Computed values

Calculations on Ru in Fm-3m with GGA-PBEsol (remark: doubtful: it includes the strain energy of another functional's geometry) yield an energy with respect to the hexagonal close-packed structure of 133.6 meV/atom.
With r²SCAN+D3(BJ), we obtain for face-centered cubic Cd (remark: doubtful: it includes the strain energy of another functional's geometry) an energy with respect to the hexagonal close-packed structure of 28.63 meV/atom.
With GGA-PBE, we obtain for β-Be (remark: doubtful: it includes the strain energy of another functional's geometry) an energy with respect to the hexagonal close-packed structure of 100.7 meV/atom.
Calculations on Pd in Im-3m with GFN1-xTB (tight binding) yield an energy with respect to the hexagonal close-packed structure of 8.81 meV/atom.